KMnH3 in Pm-3m by DFT (PBEsol) → mean electron effective mass 1.96 m_e
defect chalcopyrite zinc thiogallate, ε_biax = +1% in the (001) plane by SCAN → mean electron effective mass 0.24 m_e
SnSi3O8 in C2, at 5 GPa by DFT (PBEsol) → mean electron effective mass 0.61 m_e
MgCd4Se2Te3 in I-4m2, +0.75% uniaxial strain along [110] by DFT-LDA → mean electron effective mass 0.06 m_e
HfSnTe2Se2 in C2, -1.5% uniaxial strain along [100] by DFT (r2SCAN) → mean electron effective mass 0.54 m_e
LaAlTa2O8 in C2, ε_biax = +2% in the (100) plane by DFT (PBE) → mean electron effective mass 1.14 m_e
indium fluoride (InF3) in Pm-3m by BLYP → mean electron effective mass 0.38 m_e
YAgSTe in Pmm2, ε_biax = -1% in the (001) plane by GLLB-SC → mean electron effective mass 0.44 m_e
rock-salt rubidium bromide, +3% equibiaxial strain in (110), other strain components zero by DFT (PBEsol) → mean electron effective mass 0.37 m_e
Sn2CO6 in C2 by DFT (PBEsol) → mean electron effective mass 0.32 m_e
In4Se3S in P3m1 by PBEsol+D3 → mean electron effective mass 0.09 m_e
Pb6SeTe5 in C2/m, ε_biax = -1.2% in the (100) plane by DFT (PBE) → mean electron effective mass 0.13 m_e